DFT results

PtAl3 (space group No. 62); DFT-r2SCAN; density 7.06 g/cm³; cohesive energy 4.82 eV/atom; states at Fermi level 0.241 per eV per atom
Cs2AgLuCl6 (space group No. 225); r2SCAN+rVV10; density 4.33 g/cm³; energy above competing phases -18 meV/atom; cohesive energy 3.93 eV/atom
BiSeI (space group No. 62); rev-vdW-DF2; density 6.97 g/cm³; energy above competing phases -11 meV/atom [measured: density = 7.16 g/cm³ (298 K, X-ray)]
Y5Al3C4 (space group No. 127); DFT-r2SCAN; density 4.56 g/cm³; energy above competing phases 10 meV/atom; cohesive energy 5.67 eV/atom; states at Fermi level 0.35 per eV per atom